Calculated properties

CoPt₃ contact to 4H-SiC (0001̄)
functional: r²SCAN
interface energy: -0.58 J/m²

SrSO₄ (P6₄22), T = 300 K
functional: r²SCAN
lattice thermal conductivity (c): 4.7 W/(m K)
experiment: SrSO4 (celestite, Pnma): thermal conductivity 1.88 W/(m K) (single crystal, 273 K, crystal orientation unknown)

AgZnAlF₆ (P3̄1c), silicon dopant on an aluminum site, in the growth limit that most favours this defect
functional: r2SCAN with HSE06 band edges
formation energy with Fermi level in mid gap: 1.39 eV

Bi2SnSe4 (R-3m)
functional: r2SCAN+SOC
remark: The undoped crystal's own electrons and holes change the coefficient by 10 μV/K or more up to 10¹⁹ per cm³ at 300 K, up to 10²⁰ at 600 K and up to 10²⁰ at 900 K, and the second set's often at heavier doping and lower temperature too. Those values hang on the gap, and on giving electrons and holes the same relaxation time. r2SCAN usually makes a gap too narrow. HSE06 gives these bands a gap of 0.20 eV
undoped Seebeck coefficient (a, 600 K): -9 μV/K
undoped Seebeck coefficient (a, 900 K): 0 μV/K

AcAu₃Sc₄O₁₂ (Im3̄)
functional: r²SCAN
field gradient Vzz (Au): 7.54 ×10²¹ V/m²
field gradient's asymmetry (Au): 0.67
quadrupole coupling size (Au): 99.7 MHz
highest NQR line (Au): 53.4 MHz

InHfRuO₆ (P4₂nm)
functional: r2SCAN+SOC
magnetic anisotropy constant: -1.50 MJ/m³
magnetic anisotropy energy: -1.0 meV per magnetic atom

CoZn₂Al₆ (P6̄2m)
functional: r²SCAN
elastic constant (C44): 32.8 GPa

LaAuO₂ (R3̄m)
functional: r²SCAN
quadrupole coupling size (Au): 581 MHz
highest NQR line (Au): 291 MHz

WMo2Se6 (P3m1)
functional: HSE06+SOC
undoped conductivity over relaxation time (a, 600 K): 3.6e-05 ×10¹⁸ per Ω m s
undoped conductivity over relaxation time (c, 600 K): 5.7e-06 ×10¹⁸ per Ω m s
undoped conductivity over relaxation time (c, 900 K): 0.00057 ×10¹⁸ per Ω m s

BaCaMnTe₃ (Pnma)
functional: r²SCAN
Neel temperature: 26 K

Mg₂MnSe₃ (Imm2)
functional: r2SCAN+rVV10
rms displacement at 298 K (Se, a): 0.120 Å
rms displacement at 298 K (Se, b): 0.118 Å
rms displacement at 298 K (Se, c): 0.124 Å

SrAg(SO4)2 (P-1)
functional: r²SCAN
rms displacement along one axis at 298 K (Ag): 0.099 Å
rms displacement along one axis at 298 K (Sr): 0.113 Å
rms displacement along one axis at 298 K (S): 0.090 Å
rms displacement along one axis at 298 K (O): 0.119 Å

W₂FeB₂ (Immm)
functional: r²SCAN
Curie Weiss temperature: 183 K

Ba₄Pt (P2/m)
functional: r2SCAN+rVV10
mean Bader charge (Ba): 0.51 e
mean Bader charge (Pt): -2.02 e

Ga₂AlSb₃ (I4̄m2)
functional: r2SCAN+SOC
remark: The undoped crystal's own electrons and holes change the coefficient by 10 μV/K or more up to 10¹⁹ per cm³ at 900 K, and the second set's often at heavier doping and lower temperature too. Those values hang on the gap, and on giving electrons and holes the same relaxation time. r2SCAN usually makes a gap too narrow. HSE06 gives these bands a gap of 0.96 eV
undoped carriers of each sign (300 K): 1e+13 per cm³

Y3Pd2Si3 (Cmcm), electrons
functional: HSE06+SOC
Seebeck coefficient at 300 K (doping 1e+21 per cm³): 3 μV/K

Mg₂Ir₆B (Fm3̄m)
functional: r²SCAN
field gradient Vzz (Ir): -18.6 ×10²¹ V/m²
field gradient's asymmetry (Ir): 0.00
quadrupole coupling size (Ir): 366 MHz
highest NQR line (Ir): 183 MHz

Cu₂Al₂SeS₃ (C2)
functional: r²SCAN
remark: signs depend on the cell's orientation
electrons' part of the Pockels coefficient (r63): -0.10 pm/V
electrons' part of the Pockels coefficient (r52): -0.10 pm/V
electrons' part of the Pockels coefficient (r41): -0.10 pm/V
electrons' part of the Pockels coefficient (r43): -0.33 pm/V
electrons' part of the Pockels coefficient (r32): -0.33 pm/V

PdAu₂Te₆ (P3̄1m)
functional: r2SCAN+rVV10
quadrupole coupling size (Au): 65.3 MHz
highest NQR line (Au): 32.7 MHz

AgZn₂WO₆ (P1)
functional: r2SCAN shifted to the HSE06 gap
direct absorption at 589 nm: 27 per μm
efficiency of an ideal solar cell 0.5 μm thick by direct absorption: 8.5 %

Sr₃Ag₂Fe₂O₅Se₂ (I4/mmm)
functional: r2SCAN+SOC
magnetic anisotropy constant: -0.25 MJ/m³
magnetic anisotropy energy: -0.17 meV per magnetic atom

chalcopyrite CuGaSe₂, using the r²SCAN-relaxed structure
functional: G0W0 from HSE06
calculated least direct gap: 1.70 eV
experiment: band gap 1.6 eV

VMn2Pd9 (P4/mmm)
functional: r2SCAN+SOC
orbital moments (spins along c, V): 0.014 μB
orbital moments (spins along c, Mn): 0.013 μB
orbital moments (spins along a, V): 0.005 μB
orbital moments (spins along a, Mn): 0.013 μB

Ge(TeO3)2 (P21/c), Cr on Te's site, in the growth that favours it most
functional: r2SCAN with HSE06 band edges
formation energy with Fermi level at valence band top (charge +2): -0.57 eV
formation energy with Fermi level at valence band top (charge +1): 0.67 eV

SrLa₂MgIr (P4/mmm), 193Ir Mössbauer parameters
functional: r²SCAN
quadrupole splitting (Ir): -7.87 mm/s
field gradient Vzz (Ir): -51.0 ×10²¹ V/m²
field gradient's asymmetry (Ir): 0.00

Th2Hg (I4/mcm)
functional: r²SCAN
width of hyperbolic range: 0.00 eV

Tl₂CuAuCl₆ (I4/mmm)
functional: r2SCAN+rVV10 shifted to the HSE06 gap
direct absorption at 589 nm: 36 per μm

C₈H₁₂Cl₄FeN₆ (P1̄)
functional: r2SCAN+rVV10 shifted to the HSE06 gap
refractive index at 589 nm: 1.34

MnRh4CuIn2 (P4/mmm)
functional: r2SCAN+SOC
orbital moments (spins along b, Mn): 0.022 μB
orbital moments (spins along c, Mn): 0.025 μB

La₃IrPt₂Sn₃ (P6̄2m), 193Ir Mössbauer parameters
functional: r²SCAN
quadrupole splitting (Ir): 0.58 mm/s
field gradient Vzz (Ir): 3.77 ×10²¹ V/m²
field gradient's asymmetry (Ir): 0.00

Co₂ZnIn (Pmmm)
functional: r²SCAN
Curie temperature: 356 K
mean field temperature: 538 K
Curie Weiss temperature: 538 K
magnon bandwidth: 347 meV

SnSe₂/PbI₂ bilayer
functional: HSE06 with a spin-orbit shift
calculated lower sheet's gap: 2.450 eV
calculated upper sheet's gap: 1.452 eV